We ran PBEsol on a neutral Mg vacancy in MgZn3O4 in Amm2 (32-atom cell) (remark: doubtful: the moment doesn't fit the electron count, so bands are partly filled on this k-mesh) and found that its total spin moment per cell is 1.763 Bohr magnetons and its maximum spin magnetic moment on a single atom is 0.296 Bohr magnetons.